We ran PBE on a vanadium-on-zirconium substitution (site 2 of 2) in orthorhombic Zr₃HfO₈ [Pmm2, orthorhombic] (1 in 6) and found that its lattice constant a is 3.584 Å, its lattice constant b is 7.227 Å, its lattice constant c is 5.294 Å, its mean distance from the doped site to its 4 nearest neighbours is 1.844 Å and its change in volume per atom is -0.721 %.
We ran SevenNet-l3i5 (machine-learned potential) on the (100) surface of monoclinic niobium diarsenide (NbAs₂) [C2/m, monoclinic] (4.1 Å film) and found that its surface energy is 0.77 J/m2.
We ran AM05 on a bismuth-on-germanium substitution (site 2 of 6) in trigonal PbSi₅Ge₆ [P3m1, trigonal] (1 in 18) (remark: doubtful: it includes the strain energy of another functional's geometry) and found that its substitution energy is 1.32 eV.
When a neutral aluminum-on-yttrium antisite defect (site 2 of 2) in monoclinic AlScY₂N₄ [P2/m, monoclinic] (32-atom cell, from the pure elements) is calculated with TPSS (remark: doubtful: it includes the strain energy of another functional's geometry), the formation energy is 1.32 eV.
When the (11-20) surface of Hg2ZnS2Se [P3m1] (6.2 Å film) is calculated with PBE, the electron affinity is 4.53 eV.
We ran PET-OMat-S (machine-learned potential) on tetragonal Nb₅CN₄ [I4/m, tetragonal] (remark: without LO-TO splitting) and found that its highest zone-center phonon frequency is 693 cm-1.
We ran PBE+D3(BJ) on P substituting for S in 1T-HfS2 [P-3m1] (1 in 18) and found that its lattice constant a is 3.609 Å, its lattice constant c is 5.662 Å, its mean distance from the doped site to its 3 nearest neighbours is 2.563 Å and its change in volume per atom is -1.591 %.
When a gold-on-palladium substitution in monoclinic PdPtSi [C2/m, monoclinic] (1 in 8) is calculated with PBE (remark: doubtful: it includes the strain energy of another functional's geometry), the substitution energy is 1.13 eV.